Computed values

Crystal & Symmetry & Functional & Average energy of a set of vacancies [eV] \\
\hline
YTiSi & P4/nmm & DFT-PBEsol & 2.57 \\